Computed values

Crystal & Space group & Functional & Density [g/cm³] & Energy above competing phases [meV/atom] & Cohesive energy [eV/atom] & States at Fermi level [per eV per atom] \\
\hline
In4Sb3Te & P3m1, #156 & r2SCAN+rVV10 & 5.70 & 33 & 2.91 & 0.01 \\